First-principles data

tetragonal InNb$_{2}$Hf$_{2}$ (I4/mmm) was studied in PET-OMat-S (machine-learned potential), where its second-order elastic constant C$_{44}$ equals 58.63 GPa, its Poisson's ratio (Voigt–Reuss–Hill average) equals 0.324, its longitudinal wave velocity of the polycrystalline aggregate equals 4.149 km s⁻¹, its transverse elastic wave velocity in the polycrystal equals 2.118 km s⁻¹ and its Debye temperature from elastic wave velocities equals 258.0 K.
tetragonal Al$_{2}$AgSc$_{3}$ (P4/mmm) was studied in SevenNet-l3i5 (machine-learned potential), where its second-order elastic constant C$_{44}$ equals 40.46 GPa, its Poisson's ratio (Voigt–Reuss–Hill average) equals 0.400, its longitudinal wave velocity of the polycrystalline aggregate equals 4.792 km s⁻¹, its transverse elastic wave velocity in the polycrystal equals 1.956 km s⁻¹ and its Debye temperature from elastic wave velocities equals 243.9 K.
Within PET-MAD-S 1.6 (machine-learned potential), hexagonal Al$_{3}$CdLa$_{3}$Ge$_{2}$ (P-62m) is found to have a second-order elastic constant C$_{44}$ of 45.05 GPa, a Poisson's ratio (Voigt–Reuss–Hill average) of 0.322, a longitudinal wave velocity of the polycrystalline aggregate of 4.199 km s⁻¹, a transverse elastic wave velocity in the polycrystal of 2.152 km s⁻¹ and a Debye temperature from elastic wave velocities of 249.1 K.
In4AlP5 (I-4m2) was studied in PET-OMat-S (machine-learned potential), where its second-order elastic constant C$_{44}$ equals 45.10 GPa, its Poisson's ratio (Voigt–Reuss–Hill average) equals 0.270, its Vickers hardness predicted by an empirical model equals 5.132 GPa, its longitudinal wave velocity of the polycrystalline aggregate equals 5.051 km s⁻¹, its transverse elastic wave velocity in the polycrystal equals 2.835 km s⁻¹ and its Debye temperature from elastic wave velocities equals 320.5 K.
Within MACE-MPA-0 (machine-learned potential), η-Ti$_{3}$N$_{2}$ is found to have a second-order elastic constant C$_{44}$ of 30.97 GPa, a Poisson's ratio (Voigt–Reuss–Hill average) of 0.333, a longitudinal wave velocity of the polycrystalline aggregate of 7.692 km s⁻¹, a transverse elastic wave velocity in the polycrystal of 3.846 km s⁻¹ and a Debye temperature from elastic wave velocities of 573.4 K.
Within PBEsol, rhombohedral WRbCs$_{2}$O$_{3}$F$_{3}$ (R3) is found to have a second-order elastic constant C$_{44}$ of 19.35 GPa, a highest Γ-point phonon frequency of the simulation cell of 902.7 cm-1, a mixing enthalpy with respect to R3 Rb$_{3}$WO$_{3}$F$_{3}$ and R3 Cs$_{3}$WO$_{3}$F$_{3}$ of -19.15 meV atom⁻¹, a Poisson's ratio (Voigt–Reuss–Hill average) of 0.315, a longitudinal wave velocity of the polycrystalline aggregate of 3.168 km s⁻¹ and a transverse elastic wave velocity in the polycrystal of 1.645 km s⁻¹.
tetragonal ordered InP$_{0.25}$As$_{0.75}$ (I-42m) was studied in LDA, where its second-order elastic constant C$_{44}$ equals 39.28 GPa, its Poisson's ratio (Voigt–Reuss–Hill average) equals 0.299, its Vickers hardness predicted by an empirical model equals 4.425 GPa, its longitudinal wave velocity of the polycrystalline aggregate equals 4.286 km s⁻¹, its transverse elastic wave velocity in the polycrystal equals 2.295 km s⁻¹ and its Debye temperature from elastic wave velocities equals 255.4 K.
Within PET-OMat-S (machine-learned potential), Zr3TiBi2As2 (P3m1) is found to have a second-order elastic constant C$_{44}$ of 81.22 GPa, a Poisson's ratio (Voigt–Reuss–Hill average) of 0.282, a longitudinal wave velocity of the polycrystalline aggregate of 4.450 km s⁻¹, a transverse elastic wave velocity in the polycrystal of 2.450 km s⁻¹ and a Debye temperature from elastic wave velocities of 287.6 K.
trigonal Mo$_{3}$HfC$_{2}$N$_{2}$ (P-3m1) was studied in MACE-MPA-0 (machine-learned potential), where its second-order elastic constant C$_{44}$ equals 64.57 GPa, its Poisson's ratio (Voigt–Reuss–Hill average) equals 0.357, its longitudinal wave velocity of the polycrystalline aggregate equals 6.721 km s⁻¹, its transverse elastic wave velocity in the polycrystal equals 3.165 km s⁻¹ and its Debye temperature from elastic wave velocities equals 478.3 K.
Ti4RuPd (P4/mmm) was studied in PBEsol, where its second-order elastic constant C$_{44}$ equals 91.54 GPa, its Poisson's ratio (Voigt–Reuss–Hill average) equals 0.290, its longitudinal wave velocity of the polycrystalline aggregate equals 6.144 km s⁻¹, its transverse elastic wave velocity in the polycrystal equals 3.339 km s⁻¹ and its Debye temperature from elastic wave velocities equals 448.6 K.
hexagonal WCoN$_{2}$ (P6$_{3}$mc) was studied in PET-OMat-S (machine-learned potential) (remark: not the ground state), where its second-order elastic constant C$_{44}$ equals 56.49 GPa, its Poisson's ratio (Voigt–Reuss–Hill average) equals 0.311, its longitudinal wave velocity of the polycrystalline aggregate equals 6.059 km s⁻¹, its transverse elastic wave velocity in the polycrystal equals 3.170 km s⁻¹ and its Debye temperature from elastic wave velocities equals 483.2 K.
rhombohedral AgNi$_{2}$Fe (R-3m) was studied in EAM (force field), where its second-order elastic constant C$_{44}$ equals 30.78 GPa, its Poisson's ratio (Voigt–Reuss–Hill average) equals 0.372, its longitudinal wave velocity of the polycrystalline aggregate equals 4.376 km s⁻¹, its transverse elastic wave velocity in the polycrystal equals 1.974 km s⁻¹ and its Debye temperature from elastic wave velocities equals 282.0 K.